DFT results

Task: estimate the HSE06 result for a (101̄0)-oriented surface of wurtzite magnesium oxide (5.7 Å thick film).
Answer: calculated energy band gap 4.40 eV
As measured, bulk MgO (Fm-3m) has a band gap of 7.8 eV (direct).